Calculated properties

Formula; Space group; Case; Theory; Result
LiBi2O2Br3; I4/mmm; -; r²SCANh; formation energy -1.33 eV per atom
CoSi(PO4)2; C2; -; r²SCAN; "density 2.82 g/cm³; energy above competing phases 28 meV/atom; cohesive energy 5.55 eV/atom"
FePt5As; P4/mmm; -; r²SCAN; "density 16.78 g/cm³; cohesive energy 5.43 eV/atom; states at Fermi level 0.22 per eV per atom"
K6Ni5F24; R-3m; -; r²SCAN+U; magnetic moment 0.00 μB per atom
CoMnO2(OH)2; Fdd2; -; r²SCAN+U; formation energy -1.43 eV per atom
double perovskite Sr2MgReO6; -; -; r²SCAN; "energy given off on taking up CO2 1.43 eV per molecule; mass that the first step takes up as CO2 15.2 %"
PbPdF6; R-3; -; r²SCAN; "density 5.98 g/cm³; energy above competing phases 95 meV/atom; cohesive energy 3.36 eV/atom"
TiNb2O7; Cm; start: r²SCAN; G0W0 from r²SCAN; "least direct gap by G0W0 from r2SCAN 3.95 eV; excess of the least direct gap over the band gap by G0W0 from r2SCAN 0.26 eV"